Crystal; Symmetry; Case; Method; Result
HfTaTi2N4; #25; at the lattice parameters of HfZrTi2N4; HSE; density of electronic states g(E) within roughly 0.2 eV on either side of the Fermi level 0.343 states/eV per atom
Pd2PtAg; #123; -; PBEsol+SOC; "density of electronic states g(E) within roughly 0.2 eV on either side of the Fermi level 1.254 states/eV per atom; mean carrier speed at the Fermi energy 2.609 10⁵ m/s"
CaCoSn; #129; -; r²SCAN; "density of electronic states g(E) within roughly 0.2 eV on either side of the Fermi level 0.551 states/eV per atom; spin polarisation of the electronic states near the Fermi level -13.19 %; max. atomic spin moment ms 1.684 μB"
TiPb; #63; -; r²SCAN; "density of electronic states g(E) within roughly 0.2 eV on either side of the Fermi level 0.615 states/eV per atom; mean carrier speed at the Fermi energy 2.286 10⁵ m/s"
YScAl6; #187; -; r²SCAN; density of electronic states g(E) within roughly 0.2 eV on either side of the Fermi level 0.346 states/eV per atom
Nb8Al; #69; -; GGA-PBEsol; "density of electronic states g(E) within roughly 0.2 eV on either side of the Fermi level 0.989 states/eV per atom; Hill shear modulus 53.53 GPa; polycrystalline Young's modulus (Hill) 145.8 GPa; νH 0.362; longitudinal acoustic velocity (polycrystalline average) 5.497 km s⁻¹; polycrystalline shear wave velocity 2.556 km s⁻¹"
NbIr3; Pm-3m; +1% uniaxial strain along [110]; GGA-PBEsol; "density of electronic states g(E) within roughly 0.2 eV on either side of the Fermi level 0.398 states/eV per atom; mean carrier speed at the Fermi energy 6.072 10⁵ m/s; strain energy per atom 2.535 meV atom⁻¹; σ_uniaxial (tensile > 0) 5.491 GPa"
HfNb2Al; #123; at the lattice parameters of TaNb2Al; optB88-vdW; "density of electronic states g(E) within roughly 0.2 eV on either side of the Fermi level 0.920 states/eV per atom; mean carrier speed at the Fermi energy 3.201 10⁵ m/s"
Ti6Ga2N; #164; -; WC; density of electronic states g(E) within roughly 0.2 eV on either side of the Fermi level 1.078 states/eV per atom
BaScPdCd; #160; -; GGA-PBEsol; "density of electronic states g(E) within roughly 0.2 eV on either side of the Fermi level 0.971 states/eV per atom; mean carrier speed at the Fermi energy 2.713 10⁵ m/s; Hill shear modulus 16.88 GPa; polycrystalline Young's modulus (Hill) 44.14 GPa; stiffness matrix element C11 82.23 GPa; stiffness matrix element C12 38.44 GPa"
Ca2AgGa; #225; -; GGA-PBEsol; "density of electronic states g(E) within roughly 0.2 eV on either side of the Fermi level 0.643 states/eV per atom; mean carrier speed at the Fermi energy 6.315 10⁵ m/s; Hill shear modulus 22.57 GPa; polycrystalline Young's modulus (Hill) 57.65 GPa; stiffness matrix element C11 58.18 GPa; stiffness matrix element C12 35.56 GPa"
CoNi2Ga; #123; -3% uniaxial strain parallel to [001]; HSE; "density of electronic states g(E) within roughly 0.2 eV on either side of the Fermi level 0.228 states/eV per atom; spin polarisation of the electronic states near the Fermi level 9.95 %; max. atomic spin moment ms 1.874 μB"